DFT results

With r²SCAN, we obtain for Sc-site Zn in scheelite-type ScVO4 (#88) (site fraction 1/10) a substitutional energy of 8.39 eV.
Calculations on Se-site Sb in MgAl2Se4 (#82) (site fraction 1/20) with HSE06 (remark: doubtful: it includes the strain energy of another functional's geometry) yield a substitutional energy of 2.68 eV.
Calculations on Si-site Al (5-fold site) in TbIrSi3 (#107) (site fraction 1/15) with PET-OMat-S (machine-learned potential) yield a substitutional energy of 0.30 eV.
Calculations on Mg-site Al (site 3 of 3) in Mg5Pd4Sn (#123) (site fraction 1/20) with SevenNet-l3i5 (machine-learned potential) yield a substitutional energy of 0.06 eV.
Calculations on Hf-site Zr in Hf2Ge (#140) (site fraction 1/16) with SevenNet-l3i5 (machine-learned potential) yield a substitutional energy of -0.12 eV.
With BEEF-vdW, we obtain for P substituting for Se in TaMo3S7Se (P3m1) (1 in 4) (remark: doubtful: it includes the strain energy of another functional's geometry) a substitutional energy of 1.25 eV.
With r²SCAN, we obtain for Zr-site Bi in ZrTiO4 (#13) (site fraction 1/4) a substitutional energy of 8.66 eV.
With BEEF-vdW, we obtain for Co-site Pd in ScZrRuCo (#216) (site fraction 1/8) (remark: doubtful: it includes the strain energy of another functional's geometry) a substitutional energy of -0.88 eV.